- monoclinic HfO2, S on the O site paired with Sn on the Hf site, charge -1, spin 1/2, on the O site with 3 Hf at a mean 2.08 Å, about C1 symmetry, nucleus: O with 3 Hf at 2.14 to 2.22 Å, 1 Sn at 2.20 Å and 1 O at 2.46 Å, 2.2 Å from the atom with the most spin: DFT-HSE06 (remark: this charge is never the stable one) isotropic ¹⁷O hyperfine coupling a -127 MHz, axial ¹⁷O hyperfine coupling b (A∥ = a + 2b) -12.9 MHz, quadrupole coupling eQVzz/h of ¹⁷O -1.08 MHz, field-gradient asymmetry η 0.37, net spin on the atom (in its Voronoi cell) 0.099 electrons, net s spin on the atom (in its PAW sphere) 0.014 electrons
- alpha-Al2O3 [R-3c], La on Al's site next to a vacancy of O, charge +1, spin 1/2, about C1 symmetry, nucleus: O with 4 Al at 1.81 to 1.98 Å, 1.81 Å from the atom with the most spin: r²SCAN on HSE06 geometries (remark: in a test radical the isotropic part was over 25% off the all-electron value) isotropic ¹⁷O hyperfine coupling a -20.2 MHz, axial ¹⁷O hyperfine coupling b (A∥ = a + 2b) -3.73 MHz